Formula; Space group; Case; Method; Remark; Result
MnNbSe5; P21/m; -; r²SCAN+rVV10; the magnetic order is undecided; "largest atom-resolved magnetic moment 3.64 μB; μ_0M 0.28 T; abs(P(E_F)) 61 %; energy change from FM to the most stable non-FM ordering 0.0 meV per magnetic atom"
trigonal scandium hafnium nitride (ScHf₃N₂); P3̄m1; -; r2SCAN; -; magnetization M 0.00 Bohr magnetons per atom
rhombohedral Sb₂Te₂S (0001) surface; R3̄m; -; r²SCAN+rVV10; -; valence band maximum below the vacuum level 5.01 eV
telluronevskite (Bi₃TeSe₂); P3̄m1; metal: Al, role: anode; r²SCAN+D4; -; "V_avg (vs. Al, lower cutoff 0.05 V) 0.39 V; specific capacity for aluminum down to 0.05 V 176 mAh/g; ΔV/V_0 after Al uptake to a lower cutoff of 0.05 V 30 %"
orthorhombic chromium oxide (CrO₂); Pnma; (1 0 2) surface; r2SCAN; -; surface energy γ 0.82 J m-2
cubic intermetallic HoZrAl₄; F4̄3m; -; RPA on RPBE's orbitals, for r²SCAN's lowest face; -; surface energy γ (RPA) 1.57 J m-2
tetragonal ZnBeGe₂N₄; I4̄; -; HSE06; -; calculated minimum direct band gap 3.83 eV
orthorhombic intermetallic CoRu (0 0 1) surface; Pmma; -; r2SCAN; -; work function 4.84 eV